Simulation summary

Within revTPSS, Au7Ni (No. 225) is found to have a net magnetization of 0.00 Bohr magnetons per atom.
InMg2AgS4 (No. 31) was studied in r2SCAN meta-GGA, where its atomic volume equals 23.6 A^3/atom.
La4YON4 (Cm) was studied in r2SCAN+rVV10, where its computed bandgap energy equals 0.00 eV.
Within r2SCAN+rVV10, HgMgTe2 (No. 156) is found to have a shear modulus of elasticity of 13 GPa and an E of 34 GPa.
Within HSE06 hybrid DFT, RaSi3O7 (No. 4) is found to have a ΔHf of -2.98 eV/atom.
Sc4C3 (I-43d) was studied in HSE06 hybrid DFT, where its net magnetization equals 0.00 Bohr magnetons per atom.
Fe2Mg7O9 (No. 5) (ion: O, by: vacancy, charge: 0, directions: 1) was studied in r2SCAN+U (on a learned potential's structures, which DFT didn't relax again where its forces were small, with any size correction from that potential's own relaxations), where its O vacancy diffusion barrier along the most favorable pathway (charge state q = 0) equals 2.05 eV.
Sc5Se5S3 (No. 4) was studied in r2SCAN+rVV10, where its bulk modulus equals 51 GPa.